First-principles data

| formula | theory | remark | result |
|---|---|---|---|
| a-Hf0.82Zr0.1La0.08O1.96 | r2SCAN+rVV10 | a learned potential made the glass | density (d) 8.913 g cm⁻³; E-modulus 145 GPa; average cation coordination 6.63; mean nearest-neighbour bond distance 2.154 Å; formation energy -3.74 eV per atom |
| glassy 92HfO2-8GeO2 (mol%) | r2SCAN+rVV10 | a learned potential made the glass | density (d) 9.072 g cm⁻³; E-modulus 143 GPa; average cation coordination 6.28; mean nearest-neighbour bond distance 2.088 Å; formation energy -3.57 eV per atom |
| amorphous Sb28In12Te60 | r2SCAN with HSE06's shift | a learned potential made the glass; this method failed a lab check: Tauc gap, between like materials | computed Tauc gap 0.710 eV |
| Co0.7Fe0.05B0.25 metallic glass | r²SCAN | a learned potential made the glass | density (d) 8.180 g cm⁻³; average coordination number 12.1; mean nearest-neighbour bond distance 2.381 Å; formation energy 0.00331 eV per atom |
| a-Zn0.4Sn0.31In0.18Al0.11O1.455 | r2SCAN+rVV10 | a learned potential made the glass | density (d) 5.984 g cm⁻³; E-modulus 109 GPa; average cation coordination 5.06; mean nearest-neighbour bond distance 2.034 Å; formation energy -1.86 eV per atom |
| amorphous zirconium aluminum scandium oxynitride (Al/(Zr+Al+Sc) = 0.13, Sc/(Zr+Al+Sc) = 0.06, N/(N+O) = 0.2) | r²SCAN | a learned potential made the glass | total dielectric constant (electronic + ionic) 24.2 |
| amorphous hafnium magnesium oxynitride (Mg/(Hf+Mg) = 0.16, N/(N+O) = 0.21) | r²SCAN | a learned potential made the glass | total dielectric constant (electronic + ionic) 18.7 |
| a-In0.14Ge0.22Te0.64 | r²SCAN | a learned potential made the glass | total dielectric constant (electronic + ionic) 27.0 |